Formula & Symmetry & System & Method & Remark & Result \\
\hline
Lu2CaS4 & Fd-3m & - & GGA-PBE & without LO-TO splitting & top optical phonon 327 cm-1 \\
trigonal Co$_9$Cu$_5$ & P3m1, no. 156 & - & GGA-PBE & - & volume 11.3 Å³/atom \\
Zn3InPAs2 & P-6m2 & - & RPBE & - & density of states within about 0.2 eV of the Fermi level 0.438 states/eV per atom \\
tetragonal Hf$_3$SnO$_8$ & P$\bar{4}$m2, no. 115 & 6 GPa & GGA-PBE & doubtful & hole mass (harmonic mean over directions) 1.605 m_e \\
cubic HfHg$_2$ & Fd$\bar{3}$m, no. 227 & - & PET-OMat-S (machine-learned potential) & - & volume 21.8 Å³/atom \\
Rh3Ge2Se2 & R-3m & - & SevenNet-l3i5 (machine-learned potential) & - & energy of formation -0.28 eV/atom \\
orthorhombic TiVGe$_4$ & F222, no. 22 & +0.8% [100] uniaxial strain & PET-MAD-S 1.6 (machine-learned potential) & - & energy relative to the unstrained cell 0.445 meV/atom; uniaxial stress, positive in tension 1.163 GPa \\
monoclinic Cu1 Ga1 O4 Si1 & #12 & - & GGA-PBEsol & - & energy of formation -1.75 eV/atom \\